With r2SCAN meta-GGA, we obtain for Li3Nb3TeO12 in #1 a net magnetic moment μ of 0.0 Bohr magnetons per atom. With r2SCAN+rVV10, we obtain for MgHgZn2Se4 in #121 a r2SCAN phonon thermal conductivity in the a direction at 300 K from Boltzmann transport theory of 2.58 W/m-K, a b-axis lattice thermal conductivity at 300 K from the Boltzmann transport equation with r2SCAN of 2.58 W/m-K, a lattice thermal conductivity along the c axis at 300 K (BTE, r2SCAN) of 1.97 W/m-K, a Λ50 at 300 K (phonon BTE, r2SCAN) of 18.6 nm, a direction-averaged phonon thermal conductivity of the isotopically pure crystal at 300 K from the Boltzmann transport equation with r2SCAN of 2.43 W/m-K and a proportion of heat-carrying phonon scattering due to four-phonon interactions in an r2SCAN BTE calculation at 300 K of 26.4 %. With G₀W₀@r2SCAN, we obtain for Cs2Sb3Te6 in #12 a reduction in band dispersion at EF by G₀W₀ corrections to r²SCAN of -1 %, an occupied bandwidth from G₀W₀ on top of r²SCAN of 4.75 eV and a G0W0 quasiparticle weight at the Fermi level (r2SCAN starting point) of 0.653. Calculations on Rh4Zn3Sb(100) in #139 with r2SCAN meta-GGA yield a workfunction of 4.7 eV.